Computed values

At the r2SCAN level, Ni diffusion by exchange with a vacancy in TaN (P-62m) (occupying the Ta lattice site, associated with a missing Ta atom) (remark: not checked against measurements; activation energies built on it missed their lab check) shows a diffusion barrier along [001] of 3.39 eV, an upper bound on the migration barrier within the (001) plane of 3.68 eV, an upper bound on the barrier to 3D long-range migration, Em of 4.03 eV and a highest saddle-point energy for solute jumps, relative to the most stable solute–vacancy pair of 0.89 eV.

At the r2SCAN level, vacancy-mediated Si self-diffusion in TiSi (Pnma) (self-diffusion, lattice parameters b < c < a) (remark: not checked against measurements; activation energies built on it missed their lab check) shows an Em (3D) of 2.91 eV.

At the optB86b-vdW on r²SCAN geometries level, Rh diffusion by exchange with a vacancy in Ru2Al3 (I4/mmm) (initial configuration Rh on Al site plus V(Al), ground-state pair has Rh shifted to the Ru site) (remark: not checked against measurements; an upper bound; activation energies built on it missed their lab check) shows a migration energy in the (001) plane of 1.34 eV, an upper bound on the barrier to 3D long-range migration, Em of 3.38 eV and a highest saddle-point energy for solute jumps, relative to the most stable solute–vacancy pair of 1.28 eV.

At the optB86b-vdW on r²SCAN geometries level, Pt diffusing interstitially in W2C (P-31m) (remark: not checked against measurements) shows a migration energy in the (001) plane of 1.59 eV, an Em (3D) of 2.69 eV and a transition-state solution energy of Pt, highest saddle, vs. elemental bulk Pt of 5.92 eV.

According to PBEsol on r²SCAN geometries, Ir diffusion by exchange with a vacancy in NbSi2 (P6222) (occupying the Nb lattice site, associated with a missing Nb atom) (remark: not checked against measurements; an upper bound; activation energies built on it missed their lab check) has a diffusion barrier along [010] of 5.06 eV, an upper bound on the barrier to 3D long-range migration, Em of 5.20 eV and a highest saddle-point energy for solute jumps, relative to the most stable solute–vacancy pair of 4.54 eV.

According to optB86b-vdW on r²SCAN geometries, Re diffusing interstitially in Ti2N (P42/mnm) (remark: not checked against measurements; a lower, disordered structure isn't counted) has a diffusion barrier along [001] of 0.14 eV, an Em (3D) of 0.65 eV and a transition-state solution energy of Re, highest saddle, vs. elemental bulk Re of 5.91 eV.

According to r2SCAN, diffusion of the pair of substitutional S and a vacancy on Si sites along the coincidence interface of tetragonal WSi2(110) with Ti-terminated TiN(111) (matched at 4:9 surface cells, rotated by 0.2°, TiN strained by 1.2% and 0.4%) (remark: this method missed its lab check; an idealized interface) has a diffusion barrier along [-111] of 3.54 eV, an in-plane diffusion barrier normal to [-111] of 3.54 eV, a lowest-direction migration energy relative to bulk of 2.26 eV and a migration barrier in the easiest direction minus the bulk's, plus the segregation energy of 0.24 eV.

According to PBEsol, V migration by the vacancy mechanism in rock-salt TiN (Fm-3m) (path: the lowest for long-range travel, on Ti's site, paired with a vacancy of Ti) (remark: not checked against measurements) has an E_mig of 3.68 eV.

According to PBEsol, diffusion of the interstitial C along the Σ5 (310)[001] symmetric tilt grain boundary in fluorite NiSi2 (remark: not checked against measurements) has a diffusion barrier along [001] of 1.81 eV, a diffusion barrier along [1-30] of 1.84 eV, a lowest-direction migration energy relative to bulk of 1.31 eV and a migration barrier in the easiest direction minus the bulk's, plus the segregation energy of -0.89 eV.

According to optB86b-vdW on r²SCAN geometries, Rh diffusing interstitially in Ti (P63/mmc) (remark: not checked against measurements; activation energies built on it missed their lab check) has an Em (3D) of 0.30 eV.

At the r2SCAN level, In diffusion by exchange with a vacancy in Ta2C (P-3m1) (occupying the Ta lattice site, associated with a missing Ta atom) (remark: not checked against measurements; activation energies built on it missed their lab check) shows a migration energy in the (001) plane of 4.06 eV, an upper bound on the barrier to 3D long-range migration, Em of 6.42 eV and a highest saddle-point energy for solute jumps, relative to the most stable solute–vacancy pair of 1.91 eV.

According to RPBE, N_i migration along the (011) twin boundary of MnP-structure NiSi (remark: not checked against measurements; some host atoms leave their sites in the lowest form) has a diffusion barrier along [100] of 1.06 eV, a diffusion barrier along [01-1] of 1.06 eV, a lowest-direction migration energy relative to bulk of 0.32 eV and a migration barrier in the easiest direction minus the bulk's, plus the segregation energy of -0.09 eV.